DFT results

We ran DFT-PBEsol on GeHfO8SiTi (I-4m2) (under an applied pressure of 5 GPa) and found that its change in volume is -2.492 %.
When BiLiO2 (R-3m) is calculated with DFT (LDA), the hole mass (harmonic mean over directions) is 1.053 m_e.
When AlIrMo2 (P4/mmm) is calculated with PET-OMat-S (machine-learned potential), the bulk modulus is 227 GPa.
When InO6Sc3 (Pm) (under an applied pressure of 8 GPa) is calculated with PET-OMAD-S+D3(BJ) (machine-learned potential), the volume is 11.7 Å³/atom.
When HgSe4TeZn4 (Imm2) (+1.2% biaxial strain parallel to (001)) is calculated with DFT-PBE, the lattice constant a is 4.239 Å, the lattice constant b is 4.239 Å, the lattice constant c is 29.32 Å, the density is 5.709 g/cm³, the mean distance to the nearest neighbour is 2.547 Å and the shortest distance from Te to its first shell of neighbours is 2.647 Å.
We ran DFT-PBEsol on TiP-type HfP (P63/mmc) and found that its energy of formation is -1.37 eV/atom.
We ran DFT-PBE on a 2D sheet of MoTaTe4 (isotropic in-plane strain of +2%) and found that its theoretical band gap is 0.00 eV.
When Hg2Sb2Te5 (P-3m1) (+2% (0001) biaxial strain, out-of-plane dimension fixed) is calculated with PBE+D3(BJ), the mean in-plane stress, positive in tension is 2.061 GPa.